DFT results

Formula  System  Method  Remark  Result
amorphous Ga-Zn oxide (Ga:Zn = 1:1)  O atom (bonded to 3 Ga; 3.53 Å from the defect) at an O vacancy (charge +2; the missing O was bonded to 2 Ga and 1 Zn; nearest metals Ga at 2.7 Å, Ga at 3.2 Å, Ga at 3.3 Å, Zn at 3.4 Å and Ga at 3.5 Å)  DFT-r2SCAN  such values missed their lab check; a learned potential made the glass; includes a lasting rearrangement of the glass  ¹⁷O quadrupole coupling constant (C_Q) 5.23 MHz; EFG tensor asymmetry 0.32
a-InGaO (In:Ga = 1:1)  O atom (bonded to 2 In and 1 Ga; 2.96 Å from the defect) at an O vacancy (charge +2; the missing O was bonded to 3 In and 1 Ga; nearest metals In at 2.4 Å, In at 2.5 Å, Ga at 2.7 Å, In at 2.7 Å and Ga at 3.2 Å)  LAK on r2SCAN geometries  such values missed their lab check; a learned potential made the glass; the structure isn't a minimum in HSE06  ¹⁷O quadrupole coupling constant (C_Q) 4.63 MHz
glassy Ga2O3  O atom (bonded to 3 Ga; 3.46 Å from the defect) at an O vacancy with one H 2.6 Å away (charge -1; as H on metal; the missing O was bonded to 4 Ga; the metals nearest to the vacant site are Ga at 1.5 Å, Ga at 1.8 Å, Ga at 2.3 Å, Ga at 2.3 Å and Ga at 3.3 Å)  HSE06 on r2SCAN geometries  such values missed their lab check; a learned potential made the glass; metals trap two of the electrons  ¹⁷O quadrupole coupling constant (C_Q) 5.67 MHz
amorphous phase of In-Ga-Zn-O with 1:4:1 cation stoichiometry  O atom (bonded to 2 Ga and 1 Zn; 3.79 Å from the defect) at an O vacancy (charge +2; the missing O was bonded to 1 In, 1 Ga and 1 Zn; nearest metals Ga at 2.4 Å, Zn at 2.6 Å, In at 2.6 Å, Ga at 2.8 Å and Ga at 2.9 Å)  DFT-r2SCAN  such values missed their lab check; a learned potential made the glass  ¹⁷O quadrupole coupling constant (C_Q) 6.14 MHz; EFG tensor asymmetry 0.39